non-crystalline Ga₂O₃, O atom (bonded to 3 Ga at 1.83 to 1.98 Å) (the higher in coupling of 2 such), defect-free, melt-quenched sample 8 / LAK on r2SCAN geometries (remark: such values missed their lab check; a learned potential made the glass) / ¹⁷O quadrupole coupling constant (C_Q): 5.04 MHz